Compound	Space group	Case	Functional	Remark	Result
TiNbRh6Tl4	Cmmm	-	r²SCAN+SOC	-	density of states within about 0.4 eV of the Fermi level 0.614 states/eV per atom
Cu12Ga3Ge	Fmm2	+1% biaxial strain parallel to (100)	r²SCAN	-	density of states within about 0.4 eV of the Fermi level 0.291 states/eV per atom; energy relative to the unstrained cell 1.946 meV/atom; mean in-plane stress, positive in tension 2.592 GPa
Ti2TaMoC3	P-1	-0.5% biaxial strain parallel to (010)	HSE	-	density of states within about 0.4 eV of the Fermi level 0.322 states/eV per atom; energy relative to the unstrained cell 0.932 meV/atom; mean in-plane stress, positive in tension -2.518 GPa
YFeCd5	P4/mmm	in the YFeIn5 lattice	HSE	-	density of states within about 0.4 eV of the Fermi level 0.540 states/eV per atom; largest spin moment on one atom 3.471 μB
C18H10F2N2O4	P-1	at 2 GPa	PBEsol+D3(BJ)	-	density of states within about 0.4 eV of the Fermi level 0.080 states/eV per atom
Ta12RhAuSb2	Pmm2	-0.8% biaxial strain parallel to (001)	r²SCAN	-	density of states within about 0.4 eV of the Fermi level 0.754 states/eV per atom; energy relative to the unstrained cell 3.268 meV/atom; mean in-plane stress, positive in tension -3.735 GPa
WMnFeGa	P4222	-	GGA-PBEsol	-	density of states within about 0.4 eV of the Fermi level 0.608 states/eV per atom
FeCu2	Fmmm	+1.5% biaxial strain parallel to (001)	r²SCAN	not the ground state	density of states within about 0.4 eV of the Fermi level 0.824 states/eV per atom; largest spin moment on one atom 2.800 μB
BaCuCrAs2	I-4m2	moments aligned ↑↑↓	WC	-	density of states within about 0.4 eV of the Fermi level 0.753 states/eV per atom; spin polarisation near the Fermi level 7.77 %; largest spin moment on one atom 2.364 μB; energy relative to the parallel start 207.0 meV per Cr atom
CoNi5S8	F-43m	+2.4% [110] uniaxial strain, lateral dimensions fixed	optPBE-vdW	-	density of states within about 0.4 eV of the Fermi level 0.613 states/eV per atom
Ir3Co	Imm2	moments aligned ↑↑↓	LDA	-	density of states within about 0.4 eV of the Fermi level 1.338 states/eV per atom; spin polarisation near the Fermi level 0.29 %; largest spin moment on one atom 1.210 μB; energy relative to the parallel start 34.60 meV per Co atom
Fe3Pd8	C2/m	-	HSE	-	density of states within about 0.4 eV of the Fermi level 0.376 states/eV per atom; spin polarisation near the Fermi level -42.51 %; largest spin moment on one atom 3.794 μB
Al3Se3S	R-3m	-	TM	-	density of states within about 0.4 eV of the Fermi level 0.251 states/eV per atom
Ge3Pb4C5	P3m1	-	r²SCAN	-	density of states within about 0.4 eV of the Fermi level 0.292 states/eV per atom
HfTiZr2Se2Te6	P1	-	rVV10	-	density of states within about 0.4 eV of the Fermi level 0.364 states/eV per atom
HfMnRhCu	P-42m	-	GGA-PBEsol	-	density of states within about 0.4 eV of the Fermi level 0.660 states/eV per atom; spin polarisation near the Fermi level -38.75 %; largest spin moment on one atom 3.402 μB
Fe10CoPd	C2/m	+2% [010] uniaxial strain, lateral dimensions fixed	GGA-PBEsol	-	density of states within about 0.4 eV of the Fermi level 0.838 states/eV per atom; spin polarisation near the Fermi level -12.33 %; largest spin moment on one atom 2.748 μB; energy relative to the unstrained cell 3.446 meV/atom; uniaxial stress, positive in tension 4.897 GPa
arsenic dioxide	Pmna	under 4.5 GPa	r²SCAN+D3(BJ)	-	density of states within about 0.4 eV of the Fermi level 0.017 states/eV per atom
Sr3Zn6Sn3PbGe2	Fmm2	-	r²SCAN	-	density of states within about 0.4 eV of the Fermi level 0.250 states/eV per atom
MgCdSc3Ag	I4/mmm	+2% biaxial strain in the (110) plane	r²SCAN	-	density of states within about 0.4 eV of the Fermi level 0.886 states/eV per atom; energy relative to the unstrained cell 5.509 meV/atom; mean in-plane stress, positive in tension 1.937 GPa
Au12InSn2	I4/m	-	WC	-	density of states within about 0.4 eV of the Fermi level 0.268 states/eV per atom
FeCoNi4	P21/m	-	r²SCAN	-	density of states within about 0.4 eV of the Fermi level 0.864 states/eV per atom; spin polarisation near the Fermi level -68.94 %; largest spin moment on one atom 3.093 μB
CuO	Cmce	-	LDA	-	density of states within about 0.4 eV of the Fermi level 0.728 states/eV per atom
ordered VReS0.5Te3.5	P3m1	-	LDA	-	density of states within about 0.4 eV of the Fermi level 0.782 states/eV per atom; spin polarisation near the Fermi level -5.64 %; largest spin moment on one atom 0.608 μB
Sc3SiN2	P63/mmc	under 6 GPa	GGA-PBEsol	-	density of states within about 0.4 eV of the Fermi level 0.194 states/eV per atom
Ir8Ni3	C2/m	-	MS-B86bl	-	density of states within about 0.4 eV of the Fermi level 1.165 states/eV per atom
bismuth	Pnma	-	optB88-vdW	-	density of states within about 0.4 eV of the Fermi level 0.478 states/eV per atom
Nb2CrMn3Co6	C2/m	-	GGA-PBEsol	-	density of states within about 0.4 eV of the Fermi level 0.802 states/eV per atom; spin polarisation near the Fermi level 21.10 %; largest spin moment on one atom 3.050 μB
Ta6W5Al	Immm	-	HISS	-	density of states within about 0.4 eV of the Fermi level 0.582 states/eV per atom
Hf3Si4C2Ge5	R3m	-	GGA-PBEsol	-	density of states within about 0.4 eV of the Fermi level 0.461 states/eV per atom
NbSn3Se8	P3m1	-	rev-vdW-DF2	doubtful: the average over energy may be far from the value at the Fermi level itself, and can even change the other way	density of states within about 0.4 eV of the Fermi level 0.270 states/eV per atom
Cu3Mo13	Amm2	-	r²SCAN	-	density of states within about 0.4 eV of the Fermi level 0.768 states/eV per atom